DFT results

At the PET-OMat-S (machine-learned potential) level, Ba2Mg3Sb2O2 (space group I4/mmm, tetragonal) shows a shear modulus (Hill average) of 33.76 GPa, a Young's modulus (Hill average) of 82.64 GPa, an elastic constant C11 of 93.81 GPa, an elastic constant C12 of 48.22 GPa, an elastic constant C13 of 28.28 GPa and an elastic constant C33 of 66.17 GPa.

According to r²SCAN, Pt7Ni5 (space group Pmm2, orthorhombic) (remark: doubtful) has a shear modulus (Hill average) of 93.05 GPa, a Young's modulus (Hill average) of 245.4 GPa, a Poisson's ratio (Hill average) of 0.319, a longitudinal speed of sound in a polycrystal of 4.564 km/s, a transverse speed of sound in a polycrystal of 2.355 km/s and an elastic Debye temperature of 328.2 K.

According to r²SCAN, TlLuTe2 (space group P63/mmc) (on the lattice of CsLuTe2) has a shear modulus (Hill average) of 11.84 GPa, a Young's modulus (Hill average) of 29.06 GPa, an elastic constant C11 of 44.36 GPa, an elastic constant C12 of 9.92 GPa and an elastic constant C13 of 4.38 GPa.

At the PET-OMat-S (machine-learned potential) level, Ti2MnPt2CoAl2 (space group C222, orthorhombic) (C222 order) shows a shear modulus (Hill average) of 72.00 GPa, a Young's modulus (Hill average) of 190.2 GPa, a highest zone-centre vibration of the computed cell of 377.4 cm⁻¹, an energy relative to the P-4m2 order of 2.805 meV/atom, a Poisson's ratio (Hill average) of 0.321 and a longitudinal speed of sound in a polycrystal of 5.298 km/s.

At the MACE-MPA-0 (machine-learned potential) level, WCo3CuAl3 (space group P4mm, tetragonal) shows a shear modulus (Hill average) of 41.22 GPa, a Young's modulus (Hill average) of 114.5 GPa, an elastic constant C11 of 188.2 GPa, an elastic constant C12 of 183.7 GPa, an elastic constant C13 of 154.2 GPa and an elastic constant C33 of 189.1 GPa.

According to PET-MAD-S 1.6 (machine-learned potential), Li2LaRh (space group Cmcm) has a shear modulus (Hill average) of 15.20 GPa, a Young's modulus (Hill average) of 40.50 GPa, a Poisson's ratio (Hill average) of 0.332, a longitudinal speed of sound in a polycrystal of 3.445 km/s, a transverse speed of sound in a polycrystal of 1.727 km/s and an elastic Debye temperature of 209.6 K.

According to GGA-PBEsol, K4Cu2PSb (space group Amm2) has a shear modulus (Hill average) of 9.47 GPa, a Young's modulus (Hill average) of 24.79 GPa, a Poisson's ratio (Hill average) of 0.309, a longitudinal speed of sound in a polycrystal of 3.294 km/s and a transverse speed of sound in a polycrystal of 1.733 km/s.

According to SevenNet-0 (machine-learned potential), LaGaH4F2 (space group I4/mmm, tetragonal) has a shear modulus (Hill average) of 13.71 GPa, a Young's modulus (Hill average) of 34.34 GPa, an elastic constant C11 of 33.76 GPa, an elastic constant C12 of 22.33 GPa, an elastic constant C13 of -5.92 GPa and an elastic constant C33 of 134.8 GPa.

According to PET-OMat-S (machine-learned potential), Au5InS4 (space group P-1, triclinic) has a shear modulus (Hill average) of 10.82 GPa, a Young's modulus (Hill average) of 29.27 GPa, a Poisson's ratio (Hill average) of 0.353, a longitudinal speed of sound in a polycrystal of 2.341 km/s, a transverse speed of sound in a polycrystal of 1.116 km/s and an elastic Debye temperature of 130.5 K.

At the PET-OMat-S (machine-learned potential) level, Pt2AuSn4 (space group R-3m, rhombohedral) shows a shear modulus (Hill average) of 23.92 GPa, a Young's modulus (Hill average) of 65.96 GPa, an elastic constant C11 of 116.6 GPa, an elastic constant C12 of 75.55 GPa, an elastic constant C13 of 68.26 GPa and an elastic constant C33 of 167.3 GPa.

At the EAM (force field) level, FePd (space group Pmma) shows a shear modulus (Hill average) of 46.27 GPa, a Young's modulus (Hill average) of 127.1 GPa, a Poisson's ratio (Hill average) of 0.374, a longitudinal speed of sound in a polycrystal of 4.775 km/s, a transverse speed of sound in a polycrystal of 2.144 km/s and an elastic Debye temperature of 303.3 K.

At the PET-OMat-S (machine-learned potential) level, PdCu2Si (space group P4/mmm, tetragonal) shows a shear modulus (Hill average) of 36.08 GPa, a Young's modulus (Hill average) of 100.4 GPa, an energy relative to the I4/mmm structure of 14.46 meV/atom and a Poisson's ratio (Hill average) of 0.392.

According to MACE-MPA-0 (machine-learned potential), Ba2Al2O5 (space group P4/mmm, tetragonal) has a shear modulus (Hill average) of 73.76 GPa, a Young's modulus (Hill average) of 185.4 GPa, an elastic constant C11 of 186.3 GPa, an elastic constant C12 of 132.0 GPa, an elastic constant C13 of 66.65 GPa and an elastic constant C33 of 239.8 GPa.

According to EAM (force field), Zr2Co2Cu (space group Immm, orthorhombic) (remark: doubtful: it relaxed to a cell whose proportions differ from the given one's by over 8%) has a shear modulus (Hill average) of 33.26 GPa, a Young's modulus (Hill average) of 92.39 GPa, a Poisson's ratio (Hill average) of 0.389, a longitudinal speed of sound in a polycrystal of 4.816 km/s, a transverse speed of sound in a polycrystal of 2.053 km/s and an elastic Debye temperature of 278.2 K.

According to PET-OMat-S (machine-learned potential), Co2Pt4Ni3 (space group C2/m, monoclinic) has a shear modulus (Hill average) of 73.74 GPa, a Young's modulus (Hill average) of 197.6 GPa, a Poisson's ratio (Hill average) of 0.340, a longitudinal speed of sound in a polycrystal of 4.503 km/s, a transverse speed of sound in a polycrystal of 2.218 km/s and an elastic Debye temperature of 313.5 K.

According to HSE, Mg4La4Zn3CdIn4 (space group P-43m, cubic) (remark: doubtful: differences from other cells or methods may come from unequal k-meshes, smearings or other settings) has a shear modulus (Hill average) of 17.63 GPa, a Young's modulus (Hill average) of 47.25 GPa, an elastic constant C11 of 65.93 GPa, an elastic constant C12 of 41.01 GPa and an elastic constant C44 of 22.24 GPa.

At the vdW-DF2 level, BeFe2Si (space group P4/mmm, tetragonal) (remark: doubtful: differences from other cells or methods may come from unequal k-meshes, smearings or other settings) shows a shear modulus (Hill average) of 100.5 GPa, a Young's modulus (Hill average) of 256.6 GPa, an elastic constant C11 of 287.9 GPa, an elastic constant C12 of 137.6 GPa, an elastic constant C13 of 141.1 GPa and an elastic constant C33 of 313.8 GPa.

At the DFT-LDA level, KTl3I4 (space group Cmmm, orthorhombic) shows a shear modulus (Hill average) of 8.11 GPa, a Young's modulus (Hill average) of 21.55 GPa, a Poisson's ratio (Hill average) of 0.329, a longitudinal speed of sound in a polycrystal of 2.276 km/s and a transverse speed of sound in a polycrystal of 1.149 km/s.

At the PET-OMat-S (machine-learned potential) level, Ba2Au4InSi3 (space group P-4m2, tetragonal) shows a shear modulus (Hill average) of 21.84 GPa, a Young's modulus (Hill average) of 59.48 GPa, an elastic constant C11 of 88.85 GPa, an elastic constant C12 of 51.91 GPa, an elastic constant C13 of 68.73 GPa and an elastic constant C33 of 99.41 GPa.

At the PET-OMAD-S (machine-learned potential) level, Ba4AlInSn2Sb2 (space group Pm) shows a shear modulus (Hill average) of 15.14 GPa, a Young's modulus (Hill average) of 38.35 GPa, a Poisson's ratio (Hill average) of 0.266, a longitudinal speed of sound in a polycrystal of 2.962 km/s, a transverse speed of sound in a polycrystal of 1.672 km/s and an elastic Debye temperature of 167.8 K.

At the PET-OMat-S (machine-learned potential) level, Ta12CoRh3 (space group Fm-3, cubic) shows a shear modulus (Hill average) of 82.74 GPa, a Young's modulus (Hill average) of 218.8 GPa, an elastic constant C11 of 390.4 GPa, an elastic constant C12 of 112.9 GPa, an elastic constant C44 of 57.74 GPa and a Poisson's ratio (Hill average) of 0.322.

At the rVV10 level, MgMoO4 (space group C2/c) shows a shear modulus (Hill average) of 40.66 GPa, a Young's modulus (Hill average) of 99.22 GPa and a Poisson's ratio (Hill average) of 0.220.

At the MACE-MPA-0 (machine-learned potential) level, Sr4As2O (space group I4mm, tetragonal) shows a shear modulus (Hill average) of 28.78 GPa, a Young's modulus (Hill average) of 72.02 GPa, an elastic constant C11 of 101.2 GPa, an elastic constant C12 of 23.86 GPa, an elastic constant C13 of 26.01 GPa and an elastic constant C33 of 81.68 GPa.

According to EAM (force field), Ta4Mo3 (space group C2/m, monoclinic) has a shear modulus (Hill average) of 86.10 GPa, a Young's modulus (Hill average) of 228.0 GPa, a Poisson's ratio (Hill average) of 0.324, a longitudinal speed of sound in a polycrystal of 4.827 km/s, a transverse speed of sound in a polycrystal of 2.463 km/s and an elastic Debye temperature of 320.1 K.